Simulation summary

LaCoAl [P21/c]; r2SCAN; formation energy -0.30 eV/atom
Ba2Pd4ZnAs3 [P-4m2]; r2SCAN; electrons per atom (filled shells, Ba 5p) 6.0; band centre from the Fermi level (filled shells, Ba 5p) -13.29 eV; electrons per atom (filled shells, Pd 4d) 9.4; band centre from the Fermi level (filled shells, Pd 4d) -3.16 eV; electrons per atom (filled shells, Zn 3d) 10; band centre from the Fermi level (filled shells, Zn 3d) -7.56 eV